First-principles data

formula, symmetry, theory, remark, CBM effective mass [m₀]
Ca₃SnPb₂Te₆, "C2/m, No. 12", r2SCAN meta-GGA, -, 0.15
AgC₂N₃, "Cmcm, No. 63", rVV10, doubtful: it relaxed to a cell whose proportions differ from the given one's by over 8%, 0.42
Ba₄SbTe₂Cl, "I4/mmm, No. 139", DFT (PBEsol), doubtful, 0.36
BaCaBeSb₂, "Cmc2₁, No. 36", r2SCAN meta-GGA, -, 0.36
ordered Mg₀.₅Zn₀.₅BeSe₀.₅S₁.₅, "Cm, No. 8", DFT (PBEsol), -, 0.42
CdZn₂In₂O₆, "R3m, No. 160", DFT (PBEsol), -, 0.12
YTlSSe, "P-6m2, No. 187", GLLB-SC, doubtful, 0.53
Sr₄CdSnP₂As₂, "Pm, No. 6", r2SCAN meta-GGA, -, 0.33
LuScO₂BrCl, "Pmm2, No. 25", rVV10, doubtful, 2.46
BiSbOS₂, "Ima2, No. 46", HSE06 hybrid DFT, -, 0.33
Ba₂Cu₂O₃, "C2/m, No. 12", r2SCAN meta-GGA, -, 0.93
PbMgSSe, "C2/m, No. 12", r2SCAN meta-GGA, -, 0.32
LiNbPtCd, "F-43m, No. 216", WC, -, 0.24
Li2CaSe2, P-3m1, r2SCAN meta-GGA, -, 0.64
Na₂LiSb, "P6₃/mmc, No. 194", DFT (PBEsol), -, 0.11
NaZn₂GaO₄, "I-42m, No. 121", DFT (PBEsol), -, 0.23
Li₅H₄F, "C2/m, No. 12", DFT (PBEsol), -, 0.68
CaPb₂SnTe₄, "P4/mmm, No. 123", DFT (PBEsol), -, 0.12
KNa₂AuSe₂, "Pnnm, No. 58", r2SCAN meta-GGA, -, 0.86
RbMg₄Sb₃, "P4/mmm, No. 123", vdW-DF2, -, 0.27
ordered Mg₀.₇₅Hg₀.₂₅S₀.₅Se₀.₅, "Pmm2, No. 25", r2SCAN meta-GGA, -, 0.23
BaTl₂S₂Se₂, "Cccm, No. 66", r2SCAN meta-GGA, -, 0.41
SbN₂F₅, "Immm, No. 71", TASK, -, 1.49
Be2CdZnSe4, P3m1, HSE06 hybrid DFT, -, 0.19
K₃NaSiCN₄, "Cm, No. 8", r2SCAN meta-GGA, -, 0.64
NaAcSeTe, "R3m, No. 160", r2SCAN+D3(BJ), -, 0.50
LuSc₂InN₄, "P4/mmm, No. 123", r2SCAN meta-GGA, -, 0.14
Y₂Au₂S₃O, "Pm, No. 6", OFR2, -, 0.49
MgHg₂Te₃, "Cmc2₁, No. 36", DFT (PBEsol), -, 0.04
Rb₂SnCl₄Br₂, "I4/mmm, No. 139", AM05, -, 0.46
Cd2GeTe4, I-4, HSEsol, -, 0.13
Cd₅ZnTe₃SSe₂, "Cm, No. 8", r2SCAN meta-GGA, -, 0.11